Within r²SCAN+rVV10 with independent particles and HSE06's gap, at long wavelengths, CaCrSb in P4/nmm (gap: HSE06, wavelength: 589, thickness: 500) is found to have a n(0) (IPA) of 3.57 and a Δn(ω→0) in the IPA of 0.114. Within r²SCAN+rVV10 with independent particles and HSE06's gap, at long wavelengths, MgB4O7 in P6122 (gap: HSE06, wavelength: 150, thickness: 500) is found to have a n(0) (IPA) of 1.66 and a Δn(ω→0) in the IPA of 0.007. Within r²SCAN+rVV10 with independent particles and G0W0's gap, at long wavelengths, Cs3Sb2Br9 in P-3m1 (gap: G0W0, wavelength: 589, thickness: 500) is found to have a n(0) (IPA) of 2.07 and a Δn(ω→0) in the IPA of 0.007. Mg3Si4(BF4)6F16 in P-3 (gap: G0W0, wavelength: 150, thickness: 500) was studied in r²SCAN with independent particles and G0W0's gap, at long wavelengths, where its n(0) (IPA) equals 1.27 and its Δn(ω→0) in the IPA equals 0.002. Within r²SCAN+U with independent particles and HSE06's gap, at long wavelengths, SrBiCdFeO6 in P21 (gap: HSE06, wavelength: 589, thickness: 500) is found to have a n(0) (IPA) of 2.35 and a Δn(ω→0) in the IPA of 0.056. Within r²SCAN with independent particles and HSE06's gap, at long wavelengths, CsK4GeO3(NH)(NH2) in P1 (gap: HSE06, wavelength: 589, thickness: 500) is found to have a n(0) (IPA) of 1.69 and a Δn(ω→0) in the IPA of 0.026. Within r²SCAN+U with independent particles and r²SCAN+U's gap, at long wavelengths, LaTi15O24 in R-3 (gap: own, wavelength: 589, thickness: 500) is found to have a n(0) (IPA) of 2.48 and a Δn(ω→0) in the IPA of 0.113. fergusonite YNbO4 in C2/c (gap: HSE06, wavelength: 589, thickness: 500) was studied in r²SCAN with independent particles and HSE06's gap, at long wavelengths, where its n(0) (IPA) equals 2.09 and its Δn(ω→0) in the IPA equals 0.108. Within r²SCAN with independent particles and HSE06's gap, at long wavelengths, LiSi3BO8 in P1 (gap: HSE06, wavelength: 589, thickness: 500) is found to have a n(0) (IPA) of 1.54 and a Δn(ω→0) in the IPA of 0.008. Within r²SCAN+U with independent particles and HSE06's gap, at long wavelengths, MoAsO4 in Pna21 (gap: HSE06, wavelength: 589, thickness: 500) is found to have a n(0) (IPA) of 2.52 and a Δn(ω→0) in the IPA of 0.448. Cs2BaTiSe5 in P21 (gap: HSE06, wavelength: 589, thickness: 500) was studied in r²SCAN with independent particles and HSE06's gap, at long wavelengths, where its n(0) (IPA) equals 2.50 and its Δn(ω→0) in the IPA equals 0.459. Sr2BiFeO6 in P21/c (gap: HSE06, wavelength: 589, thickness: 500) was studied in r²SCAN+U with independent particles and HSE06's gap, at long wavelengths, where its n(0) (IPA) equals 2.29 and its Δn(ω→0) in the IPA equals 0.052.